Simulation summary

Calculations on a-Fe–Ta–B–C (69 at.% Fe, 16 at.% Ta, 5 at.% B and 10 at.% C) with r²SCAN (remark: a learned potential made the glass) yield a ρ of 9.655 g/cc, a mean number of nearest neighbours of 11.95, an average nearest-neighbor bond length of 2.577 Å and a formation energy per atom (E_form) of 0.122 eV/atom.